Al(CH2CHCH2)Cl2* → Al(CH2CHCH2)Cl* + Cl* on Al/Co-terminated CoAl(110); RPBE//rev-vdW-DF2 (remark: this method puts whole depositions too far uphill); reaction energy at infinite separation of the adsorbed species -0.08 eV